[DFT (r2SCAN)] Nb3Al5 (Cmmm, orthorhombic): V/N = 16.3 Å³/atom